First-principles data

HSE06 on r2SCAN geometries predicts that a Ga atom (bonded to 4 O; 3.03 Å from the defect) at interstitial H (charge -1; as H on metal; nearest metals In at 1.8 Å, Zn at 2.0 Å, Ga at 2.9 Å, Ga at 3.0 Å and Ga at 3.2 Å) in amorphous InGaZnO₄ (remark: such values missed their lab check; a learned potential made the glass; usually not the lowest form at this charge; includes a lasting rearrangement of the glass) has a quadrupole coupling C_Q of ⁷¹Ga of -13.6 MHz.